Simulation summary

crystal; space group; theory; electron-phonon resistivity at 300 K [uOhm cm]
ZnPt2Li; #225; r²SCAN; 4